First-principles data

DFT (r2SCAN) predicts that Sr2CaCl6 [C2/m] has an onset of the high-absorption region (α ≥ 10/μm) of 6.452 eV, a R at 589 nm of 7.575 %, a refractive index at a wavelength of 589 nm of 1.760, an extinction coefficient κ (λ = 589 nm) of 0.000, a refractive index at a wavelength of 193 nm of 2.374 and an extinction coefficient κ (λ = 193 nm) of 0.133.

ωB97X gives BaAg2SnSe3Te [P1] an onset of the high-absorption region (α ≥ 10/μm) of 6.439 eV, a R at 589 nm of 13.03 %, a refractive index at a wavelength of 589 nm of 2.130, an extinction coefficient κ (λ = 589 nm) of 0.000, a refractive index at a wavelength of 193 nm of 2.932 and an extinction coefficient κ (λ = 193 nm) of 0.141.

DSH gives Li8WSe3O16 [P2] an onset of the high-absorption region (α ≥ 10/μm) of 6.673 eV, a R at 589 nm of 7.698 %, a refractive index at a wavelength of 589 nm of 1.768, an extinction coefficient κ (λ = 589 nm) of 0.000, a refractive index at a wavelength of 193 nm of 2.159 and an extinction coefficient κ (λ = 193 nm) of 0.018.

HSEsol gives La2FeRhO6 [R-3] an onset of the high-absorption region (α ≥ 10/μm) of 2.583 eV, a R at 589 nm of 22.40 %, a refractive index at a wavelength of 589 nm of 2.797, an extinction coefficient κ (λ = 589 nm) of 0.000, a refractive index at a wavelength of 193 nm of 2.081 and an extinction coefficient κ (λ = 193 nm) of 0.797.

DFT (r2SCAN) predicts that MgGa2SnN4 [Amm2] has an onset of the high-absorption region (α ≥ 10/μm) of 2.911 eV, a R at 589 nm of 18.85 %, a refractive index at a wavelength of 589 nm of 2.510, an extinction coefficient κ (λ = 589 nm) of 0.226, a refractive index at a wavelength of 193 nm of 2.634 and an extinction coefficient κ (λ = 193 nm) of 1.213.

HSEsol gives CaPb4S5 [I4/m] an onset of the high-absorption region (α ≥ 10/μm) of 2.240 eV, a R at 589 nm of 35.53 %, a refractive index at a wavelength of 589 nm of 3.901, an extinction coefficient κ (λ = 589 nm) of 0.432, a refractive index at a wavelength of 193 nm of 1.292 and an extinction coefficient κ (λ = 193 nm) of 1.827.

DFT (PBEsol) gives Ba3SnF2 [Cmcm] (at p = 1 GPa) an onset of the high-absorption region (α ≥ 10/μm) of 1.028 eV, a R at 589 nm of 43.46 %, a refractive index at a wavelength of 589 nm of 2.557, an extinction coefficient κ (λ = 589 nm) of 2.332, a refractive index at a wavelength of 193 nm of 0.857 and an extinction coefficient κ (λ = 193 nm) of 0.655.

DFT (r2SCAN) predicts that Pb2Hf2ZrO8 [C2/m] has an onset of the high-absorption region (α ≥ 10/μm) of 4.376 eV, a R at 589 nm of 14.06 %, a refractive index at a wavelength of 589 nm of 2.200, an extinction coefficient κ (λ = 589 nm) of 0.000, a refractive index at a wavelength of 193 nm of 2.488 and an extinction coefficient κ (λ = 193 nm) of 1.408.

DFT (r2SCAN) gives CdNb2O6 [C2/m] (under biaxial strain of -3.6% in the (001) plane) an onset of the high-absorption region (α ≥ 10/μm) of 4.598 eV, a R at 589 nm of 14.65 %, a refractive index at a wavelength of 589 nm of 2.240, an extinction coefficient κ (λ = 589 nm) of 0.000, a refractive index at a wavelength of 193 nm of 2.192 and an extinction coefficient κ (λ = 193 nm) of 1.431.

DFT (PBEsol) gives K2NiF4-type Ba2ZrO4 (+3% [001] uniaxial strain, lateral dimensions fixed) an onset of the high-absorption region (α ≥ 10/μm) of 4.102 eV, a R at 589 nm of 14.95 %, a refractive index at a wavelength of 589 nm of 2.261, an extinction coefficient κ (λ = 589 nm) of 0.000, a refractive index at a wavelength of 193 nm of 2.136 and an extinction coefficient κ (λ = 193 nm) of 1.053.

DFT (r2SCAN) gives RbVBr6 [F-43m] an onset of the high-absorption region (α ≥ 10/μm) of 0.972 eV, a R at 589 nm of 6.817 %, a refractive index at a wavelength of 589 nm of 1.238, an extinction coefficient κ (λ = 589 nm) of 0.553, a refractive index at a wavelength of 193 nm of 1.482 and an extinction coefficient κ (λ = 193 nm) of 0.068.

DFT (r2SCAN) predicts that TlAlPo2 [I4/mcm] has an onset of the high-absorption region (α ≥ 10/μm) of 1.769 eV, a R at 589 nm of 39.48 %, a refractive index at a wavelength of 589 nm of 4.192, an extinction coefficient κ (λ = 589 nm) of 0.868, a refractive index at a wavelength of 193 nm of 1.236 and an extinction coefficient κ (λ = 193 nm) of 2.284.

evGW@r2SCAN predicts that GeH4 [C2/c] has an onset of the high-absorption region (α ≥ 10/μm) of 5.612 eV, a R at 589 nm of 9.571 %, a refractive index at a wavelength of 589 nm of 1.896, an extinction coefficient κ (λ = 589 nm) of 0.000, a refractive index at a wavelength of 193 nm of 2.936 and an extinction coefficient κ (λ = 193 nm) of 1.838.

B3PW91 gives CdTiO3 [Pnma] an onset of the high-absorption region (α ≥ 10/μm) of 4.300 eV, a R at 589 nm of 16.81 %, a refractive index at a wavelength of 589 nm of 2.390, an extinction coefficient κ (λ = 589 nm) of 0.000, a refractive index at a wavelength of 193 nm of 1.723 and an extinction coefficient κ (λ = 193 nm) of 1.429.

B3LYP gives Ga4P3Sb [I-42m] an onset of the high-absorption region (α ≥ 10/μm) of 3.031 eV, a R at 589 nm of 30.29 %, a refractive index at a wavelength of 589 nm of 3.446, an extinction coefficient κ (λ = 589 nm) of 0.068, a refractive index at a wavelength of 193 nm of 1.955 and an extinction coefficient κ (λ = 193 nm) of 3.114.

mBJ predicts that CsSrBi [P4/nmm] has an onset of the high-absorption region (α ≥ 10/μm) of 2.327 eV, a R at 589 nm of 27.89 %, a refractive index at a wavelength of 589 nm of 3.223, an extinction coefficient κ (λ = 589 nm) of 0.209, a refractive index at a wavelength of 193 nm of 0.952 and an extinction coefficient κ (λ = 193 nm) of 1.047.

r2SCAN0 predicts that Ga2Al3P5 [Cm] has an onset of the high-absorption region (α ≥ 10/μm) of 4.691 eV, a R at 589 nm of 21.75 %, a refractive index at a wavelength of 589 nm of 2.748, an extinction coefficient κ (λ = 589 nm) of 0.000, a refractive index at a wavelength of 193 nm of 3.409 and an extinction coefficient κ (λ = 193 nm) of 3.539.

In the lab, AgAlS2 (chalcopyrite, I-42d) shows a refractive index of 2.3. DFT (PBEsol) gives AgAlS2 [R3m] an onset of the high-absorption region (α ≥ 10/μm) of 2.796 eV, a R at 589 nm of 27.79 %, a refractive index at a wavelength of 589 nm of 3.226, an extinction coefficient κ (λ = 589 nm) of 0.092, a refractive index at a wavelength of 193 nm of 2.471 and an extinction coefficient κ (λ = 193 nm) of 2.007.

Experimentally, N2 (solid) at ambient pressure has a refractive index of 1.22 (at 488 nm, 60 K). r2SCAN+D3(BJ) predicts that N [C222_1] (at p = 1.5 GPa) has an onset of the high-absorption region (α ≥ 10/μm) of 8.185 eV, a R at 589 nm of 3.916 %, a refractive index at a wavelength of 589 nm of 1.494, an extinction coefficient κ (λ = 589 nm) of 0.000, a refractive index at a wavelength of 193 nm of 1.665 and an extinction coefficient κ (λ = 193 nm) of 0.000.

PBE0-1/3 predicts that SnGe2SiTe8 [P-4] has an onset of the high-absorption region (α ≥ 10/μm) of 2.459 eV, a R at 589 nm of 33.10 %, a refractive index at a wavelength of 589 nm of 3.706, an extinction coefficient κ (λ = 589 nm) of 0.111, a refractive index at a wavelength of 193 nm of 1.913 and an extinction coefficient κ (λ = 193 nm) of 2.442.

DFT (PBEsol) gives Sc2S3 [Fddd] an onset of the high-absorption region (α ≥ 10/μm) of 2.017 eV, a R at 589 nm of 39.40 %, a refractive index at a wavelength of 589 nm of 4.248, an extinction coefficient κ (λ = 589 nm) of 0.707, a refractive index at a wavelength of 193 nm of 1.790 and an extinction coefficient κ (λ = 193 nm) of 1.741.

GW (G0W0 from PBE) gives AuSbS2 [Pnma] an onset of the high-absorption region (α ≥ 10/μm) of 1.830 eV, a R at 589 nm of 43.25 %, a refractive index at a wavelength of 589 nm of 4.572, an extinction coefficient κ (λ = 589 nm) of 1.086, a refractive index at a wavelength of 193 nm of 1.781 and an extinction coefficient κ (λ = 193 nm) of 1.960.

evGW@r2SCAN gives hexagonal SrNiO3 [P63/mmc] (at 6 GPa) an onset of the high-absorption region (α ≥ 10/μm) of 4.469 eV, a R at 589 nm of 16.70 %, a refractive index at a wavelength of 589 nm of 2.382, an extinction coefficient κ (λ = 589 nm) of 0.000, a refractive index at a wavelength of 193 nm of 1.304 and an extinction coefficient κ (λ = 193 nm) of 1.635.

DFT (r2SCAN) gives ZnSc2SnO6 [R3] (on the lattice of ZnIn2SnO6) an onset of the high-absorption region (α ≥ 10/μm) of 4.518 eV, a R at 589 nm of 12.91 %, a refractive index at a wavelength of 589 nm of 2.122, an extinction coefficient κ (λ = 589 nm) of 0.000, a refractive index at a wavelength of 193 nm of 2.299 and an extinction coefficient κ (λ = 193 nm) of 1.280.